First-principles data

Calculations on Sn₂MgI₃Br₃ in No. 157 (1/1 SL) with PET-OMat-S+D3(BJ) (machine-learned potential) yield an average volume per atom of 34.6 A^3/atom.
Calculations on a nanosheet of HfSSe (2L, parallel, top-layer S over bottom-layer Hf) with LDA yield an interlayer binding energy of the bilayer of 0.153 J/m2.
With PBEsol, we obtain for MgCaAsI in No. 25 a lattice parameter a of 4.500 Å, a unit-cell parameter b of 4.709 Å, a c lattice constant of 6.749 Å, a crystal density of 3.091 g/cm^3, an average distance from each atom to its closest neighbor of 2.719 Å and an average bond length from I to its 4 closest atoms of 3.097 Å.
Calculations on GaIn₃Te₂S₂ in No. 156 with r²SCAN+D3(BJ) yield a crystal density of 5.126 g/cm^3, an average distance from each atom to its closest neighbor of 2.637 Å, a lattice parameter a of 4.034 Å, a c lattice constant of 16.86 Å and an average bond length from Te to its 3 closest atoms of 2.717 Å.
Calculations on a nanosheet of tin disulfide with LDA yield an electron affinity of 5.40 eV.
Calculations on gallium aluminum indium phosphide (Ga₂AlInP₄) in No. 111 (1/1 SL) with PBE yield a crystal density of 3.797 g/cm^3, an average distance from each atom to its closest neighbor of 2.414 Å, a lattice parameter a of 5.611 Å, a c lattice constant of 5.627 Å, an average bond length from Al to its 4 closest atoms of 2.394 Å and an average bond length from In to its 4 closest atoms of 2.533 Å.
With PBEsol, we obtain for Ni2SbAs in P-6m2 a formation energy from the elements of -0.29 eV/atom.
Calculations on a nanosheet of cadmium bromide (2L, θ = 180°, Br atop Br) with r²SCAN+D3(BJ) yield an IP of 7.58 eV.
Calculations on a nanosheet of HgGeSe₂ (bilayer, 180° twist, Se on top of Hg) with rev-vdW-DF2 yield a density of states within about 0.2 eV of the Fermi energy of 0.171 states/eV per atom and an interlayer binding energy of the bilayer of 0.287 J/m2.
With GLLB-SC, we obtain for Zn₃Mg₃SSe₅ in No. 8 (1/1 SL) a harmonic mean of the directional hole effective masses of 0.443 m_e.
With PET-OMat-S (machine-learned potential), we obtain for PbSnSeS in No. 123 a formation energy from the elements of -0.48 eV/atom.
Calculations on titanium aluminum bismuth antimonide (Ti₄Al₂BiSb) in No. 47 (1/1 SL) with PET-OMat-S (machine-learned potential) yield a max. Γ phonon freq. (computed cell) of 292.1 1/cm.
With PBEsol, we obtain for ZnMgPI in No. 7 (2/2 SL) a mean nearest-neighbour (NN) separation for zinc of 2.272 Å and a mean nearest-neighbour (NN) separation for magnesium of 2.439 Å.
Calculations on H₂CaCdO₂Cl₂ in No. 156 (1/1 SL) with PBE yield a formation energy from the elements of -1.62 eV/atom.
With PBEsol, we obtain for WTiO4 in Cmmm (remark: doubtful: it includes the strain energy of another functional's geometry) a formation energy from the elements of -2.50 eV/atom.
With LDA, we obtain for PtIrCo in P3m1 (remark: not the ground state) a net spin moment of 0.52 Bohr magnetons per atom.